First-principles data

compound & space group & method & calculated band gap [eV] & experiment \\
\hline
CaMgF4 & Cmc21 & r2SCAN meta-GGA & 7.7 & - \\
Sr8Fe8O23 & #139 & HSE06 hybrid DFT & 0.0 & - \\
Pt2SeS & #115 & HSE06 hybrid DFT & 1.4 & - \\
brucite Mg(OH)2 & P-3m1 & HSE06 hybrid DFT & 6.5 & - \\
Sr6P3N & #148 & HSE06 hybrid DFT & 1.6 & - \\
KNaSe3 & #36 & HSE06 hybrid DFT & 1.4 & - \\
Rb3HTe & Pm-3m & HSE06 hybrid DFT & 3.6 & - \\
monoclinic yttrium oxide & - & G0W0 with spin-orbit coupling & 6.2 & Y2O3 (Ia-3): band gap = 5.8 eV \\
LaV3O9 & C2221 & DD-RSH-CAM with spin-orbit coupling & 6.0 & - \\
CdAs2O6 (cadmium metaarsenate) & #162 & r2SCAN meta-GGA & 3.1 & - \\
Mg6Ni16As7 & #225 & r2SCAN meta-GGA & 0.0 & - \\
InNbO3 & R-3 & HSE06 hybrid DFT & 1.5 & - \\
SbTeBr & #156 & HSE06 hybrid DFT & 1.3 & - \\
AgCd2AlTe4 & #121 & DD-RSH-CAM with spin-orbit coupling & 2.0 & - \\
NiVO4 & #63 & HSE06 hybrid DFT & 1.0 & - \\
Cs2TlAgF6 & #225 & an optimally tuned hybrid with spin-orbit coupling & 4.1 & - \\
BaAlSi5O2N7 & P1 & HSE06 hybrid DFT & 5.3 & - \\
calcium ferrite-type strontium indate & - & HSE06 hybrid DFT & 3.5 & band gap = 3.6 eV (tunnel structure) \\
Pb9TiO11 & #75 & G0W0 with spin-orbit coupling & 2.7 & - \\
V12Al3C8 & #193 & r2SCAN meta-GGA & 0.0 & - \\
Ba(O2)2 (barium superoxide) & #15 & HSE06 hybrid DFT & 0.2 & - \\
Mg2Sn2AsP3 & #5 & HSE06 hybrid DFT & 1.9 & - \\
Ag2ZrTeO6 & R-3 & r2SCAN meta-GGA & 2.3 & - \\
GeSiSe3 & #12 & HSE06 hybrid DFT & 1.4 & - \\
Ba4OF6 & #111 & HSE06 hybrid DFT & 3.8 & - \\
Mg2NbN3 & #15 & HSE06 hybrid DFT & 2.3 & - \\
BaSr2(PO4)2 & #166 & HSE06 hybrid DFT & 7.4 & - \\
KNbS2 & #194 & r2SCAN meta-GGA & 1.0 & - \\
BeZnSi2P4 & #121 & HSE06 hybrid DFT & 1.6 & - \\
LiCaI3 & #148 & HSE06 hybrid DFT & 4.9 & - \\
CaP (calcium monophosphide) & #189 & HSE06 hybrid DFT & 1.0 & - \\
Li3FeO3 & #62 & r2SCAN meta-GGA & 2.4 & - \\